Simulation summary

crystal & case & theory & remark & quadrupole coupling C_Q of ²H [MHz] & field-gradient asymmetry η \\
\hline
a-InGaZnO4 (low density, 5.53 g/cc) & H atom (of a hydroxyl; nearest O at 0.964 and 2.44 Å; its O has Ga at 2.12 Å (which has 5 O), In at 2.23 Å (6 O), In at 2.27 Å (5 O)) at interstitial H (charge +1; as a hydroxyl; nearest metals In at 2.6 Å, Ga at 2.6 Å, In at 3.0 Å, Ga at 3.0 Å and Zn at 3.5 Å) & r2SCAN & such values missed their lab check, which had only other elements; a learned potential made the glass; includes a lasting rearrangement of the glass & 0.308 & 0.03 \\